Computed values

aluminum (100) surface, bare before adsorption, with 25.1 × 10¹⁴ O atoms/cm² adsorbed, removal of one surface atom as AlO(g), surface unit cell of 1.27 nm² by rev-vdW-DF2//r²SCAN+rVV10 (remark: not checked against measurements; a rebuilt layer, which a real surface needn't reach; an upper bound) => removal energy (at the easiest site found, with any ligands taken from the surface) 7.48 eV
initially clean Si(100)-p(2×2) with buckled dimers after adsorption of 3.4 HBr molecules per nm², removal of one surface atom as SiBr2(g), surface unit cell of 1.18 nm² by r²SCAN+rVV10 (remark: not checked against measurements; an upper bound) => removal energy (at the easiest site found, with any ligands taken from the surface) 6.11 eV
H/Si0.5Ge0.5(100)-(2×1) (one H per dimer atom) + 6.5 O(ads) per nm², removal of one surface atom as SiH(g), surface unit cell of 1.23 nm² by RPBE//r²SCAN+rVV10 (remark: not checked against measurements; a rebuilt layer, which a real surface needn't reach; an upper bound; one random arrangement of the alloy) => removal energy (at the easiest site found, with any ligands taken from the surface) 5.43 eV
initially clean α-Al2O3(0001) surface after adsorption of 7.3 HF molecules per nm², removal of one surface atom as H2O(g), surface unit cell of 1.37 nm² by RPBE//r²SCAN+rVV10 (remark: not checked against measurements; a rebuilt layer, which a real surface needn't reach; an upper bound) => removal energy (at the easiest site found, with any ligands taken from the surface) 0.97 eV
copper (100) surface, bare before adsorption, with 11.8 × 10¹⁴ O atoms/cm² adsorbed, removal of one surface atom as Cu(g), surface unit cell of 1.01 nm² by rev-vdW-DF2//r²SCAN+rVV10 (remark: not checked against measurements; a rebuilt layer, which a real surface needn't reach; an upper bound) => removal energy (at the easiest site found, with any ligands taken from the surface) 3.67 eV
InGaZnO4 (amorphous, initially bare) after 2-for-1 substitution of Br for O at 6.0 O sites per square nanometer, removal of one surface atom as GaBr3(g), surface unit cell of 1.16 nm² by rev-vdW-DF2//r²SCAN+rVV10 (remark: not checked against measurements; a rebuilt layer, which a real surface needn't reach; an upper bound; one patch of a glass that a learned potential made) => removal energy (at the easiest site found, with any ligands taken from the surface) 2.31 eV
reconstructed hydroxylated (0001) surface of hexagonal La2O3, carrying OH groups, following adsorption of 0.8 HF per nm², removal of one surface atom as H2O(g), surface unit cell of 1.20 nm² by HSE06//r²SCAN+rVV10 (remark: not checked against measurements; a rebuilt layer, which a real surface needn't reach; an upper bound) => removal energy (at the easiest site found, with any ligands taken from the surface) 1.23 eV
initially bare rutile TiO2(110), after adsorbing 3.5 HBr per nm², removal of one surface atom as H2O(g), 1.15 nm² cell by rev-vdW-DF2//r²SCAN+rVV10 (remark: not checked against measurements; an upper bound; sensitive to the slab's thickness) => removal energy (at the easiest site found, with any ligands taken from the surface) 2.01 eV
initially bare TiN(100), after replacing 5.6 N per nm² by 2 O each, removal of one surface atom as TiO2(g), 0.71 nm² cell by r²SCAN+rVV10 (remark: not checked against measurements; a rebuilt layer, which a real surface needn't reach; an upper bound) => removal energy (at the easiest site found, with any ligands taken from the surface) 8.04 eV
Ru(0001) precovered with 1/4 ML O in hcp hollow sites (2×2) after adsorption of 23.8 F atoms per nm², removal of one surface atom as RuF3(g), surface unit cell of 1.01 nm² by RPBE//r²SCAN+rVV10 (remark: not checked against measurements; a rebuilt layer, which a real surface needn't reach; an upper bound) => removal energy (at the easiest site found, with any ligands taken from the surface) 2.30 eV
initially bare wurtzite ZnO(10-10), after adsorbing 8.9 H per nm², removal of one surface atom as H2O(g), 1.34 nm² cell by HSE06//r²SCAN+rVV10 (remark: not checked against measurements; an upper bound) => removal energy (at the easiest site found, with any ligands taken from the surface) 1.55 eV
AlN(0001), with NH2 on three in four of the top Al atoms and NH3 on the rest, after replacing 3.0 NH2 per nm² by Cl, removal of one surface atom as AlCl3(g), 1.00 nm² cell by RPBE//r²SCAN+rVV10 (remark: not checked against measurements; an upper bound; the polar slab has an unscreened field) => removal energy (at the easiest site found, with any ligands taken from the surface) 4.89 eV